DFT results

Within r2SCAN, the C40 TaSi2(0001) / 7 atomic planes of Ta-terminated rock-salt TaN(111) / C40 TaSi2(0001) junction (listed from the bottom up, matched at 3:7:3 surface cells, strained by up to 0.4%, each crystal's close-packed rows turned from the last one's by 17° then 17°) (remark: an idealized interface) is found to have a net Bader charge per unit area of the lower TaSi2 of -3.0 e/nm², a Bader charge per area on the TaN (positive = electron deficit) of 6.2 e/nm² and a net Bader charge per area of the upper TaSi2 of -3.1 e/nm².